Calculated properties

crystal, symmetry, case, functional, transverse speed of sound in a polycrystal [km/s], elastic Debye temperature [K]
Sc2ZrNiCu2Ga3, Ima2, -, SevenNet-0 (machine-learned potential), 1.676, 223.3
CuCdGaS3, Cc, P1 order with 71% unlike pairs, SevenNet-0 (machine-learned potential), 2.208, 266.4